* CuGeSiP$_{3}$ in Cm: optB88-vdW calculated band gap E$_{g}$ 0.00 eV
* SrInS$_{2}$Cl in C2/m, cell parameters taken from SrBiS$_{2}$Cl: PBEsol calculated band gap E$_{g}$ 1.26 eV
* Mg3Zn3S2Se2Te2 in C2: TPSSh calculated band gap E$_{g}$ 2.19 eV
* ScTaO$_{4}$ (scandium tantalate) in C2/c, ε$_{biax}$ = -2.4% in the (001) plane: HSE06 calculated band gap E$_{g}$ 5.43 eV